When the neutral N vacancy in cubic Ca2NH (Fd-3m, No. 227) (32-atom simulation cell) is calculated with r2SCAN, the average outward breathing displacement of the defect's nearest neighbours is 0.136 Å and the maximum host-atom displacement Δr_max is 0.194 Å. When the neutral O vacancy (site 3 of 6) in monoclinic MgGaAlO4 (Cm, No. 8) (28-atom simulation cell) is calculated with r2SCAN, the average outward breathing displacement of the defect's nearest neighbours is -0.060 Å and the maximum host-atom displacement Δr_max is 0.564 Å. When a neutral In-on-Ga antisite in In6Ga (C2/m) (28-atom cell) is calculated with PBEsol, the average outward breathing displacement of the defect's nearest neighbours is 0.050 Å and the maximum host-atom displacement Δr_max is 0.089 Å. We ran r2SCAN on the neutral Au vacancy in hexagonal AuCu3 (P63/mmc, No. 194) (24-atom simulation cell) and found that its average outward breathing displacement of the defect's nearest neighbours is -0.059 Å and its maximum host-atom displacement Δr_max is 0.063 Å. We ran r2SCAN on the neutral Al vacancy (site 2 of 2) in tetragonal ordered IrGa0.2Al0.8 (P4/mmm, No. 123) (40-atom simulation cell) and found that its average outward breathing displacement of the defect's nearest neighbours is -0.016 Å and its maximum host-atom displacement Δr_max is 0.116 Å. When the neutral S vacancy in monoclinic SnNi3S2Se2 (C2, No. 5) (32-atom simulation cell) is calculated with r2SCAN (remark: doubtful: the result may have an error that comes from the set-up or the analysis), the average outward breathing displacement of the defect's nearest neighbours is 0.129 Å. When a neutral In vacancy (site 1 of 2) in MgIn2HfO6 (R3) (40-atom cell) is calculated with r2SCAN, the average outward breathing displacement of the defect's nearest neighbours is 0.193 Å and the maximum host-atom displacement Δr_max is 0.257 Å. We ran HSE06 on a neutral Se-on-S antisite in Ga2SSe2 (Imm2) (45-atom cell) and found that its average outward breathing displacement of the defect's nearest neighbours is 0.040 Å and its maximum host-atom displacement Δr_max is 0.052 Å.